Simulation summary

Q: What does PBEsol on HSE06 geometries give for Al-site Cd in wurtzite aluminum nitride (charge 0, spin 1/2, about C3v symmetry, nucleus: N with 3 Al at 1.90 Å and 1 Cd at 2.26 Å, with the most spin)?
A: The a_iso(¹⁴N) is 10.0 MHz, the ¹⁴N anisotropic hyperfine constant b (A∥ = a + 2b) is 19.0 MHz, the ¹⁴N nuclear quadrupole coupling constant is 3.77 MHz and the spin-up minus spin-down electron count in the atom's Voronoi cell is 0.396 electrons.

Task: estimate the DD-PBE0 on HSE06 geometries result for Ge on Si's site next to Mg on Si's site in β-Si3N4 (P63/m) (charge -1, spin 1/2, about Cs symmetry, nucleus: N with 3 Si at 1.74 to 1.77 Å, 2.85 Å from the atom with the most spin, mean of 2 alike).
Answer: a_iso(¹⁴N) 5.74 MHz, ¹⁴N anisotropic hyperfine constant b (A∥ = a + 2b) 4.38 MHz, ¹⁴N nuclear quadrupole coupling constant -1.58 MHz and spin-up minus spin-down electron count in the atom's Voronoi cell 0.075 electrons

Task: estimate the PBEsol on HSE06 geometries result for Be in an interstitial position next to Ga-site Li in wurtzite gallium nitride (#186) (charge +1, spin 1/2, about Cs symmetry, nucleus: N with 4 Ga at 1.94 to 1.95 Å, 2.97 Å from the atom with the most spin, mean of 2 alike).
Answer: a_iso(¹⁴N) 1.86 MHz, ¹⁴N anisotropic hyperfine constant b (A∥ = a + 2b) 2.85 MHz, ¹⁴N nuclear quadrupole coupling constant 0.29 MHz and spin-up minus spin-down electron count in the atom's Voronoi cell 0.054 electrons

Q: What does PBEsol on HSE06 geometries give for N-site C next to N-site C in h-boron nitride (at the measured lattice, charge +1, spin 1/2, about C2v symmetry, nucleus: N with 3 B at 1.44 Å, 2.59 Å from the atom with the most spin)?
A: The a_iso(¹⁴N) is 2.21 MHz, the ¹⁴N anisotropic hyperfine constant b (A∥ = a + 2b) is 5.25 MHz, the ¹⁴N nuclear quadrupole coupling constant is 1.17 MHz and the spin-up minus spin-down electron count in the atom's Voronoi cell is 0.101 electrons.